DFT results

Calculations on the (10-10) surface of GaNbC2 in P63mc (8.9 Å film) with PBE yield a surface energy γ of 1.7 J/m2.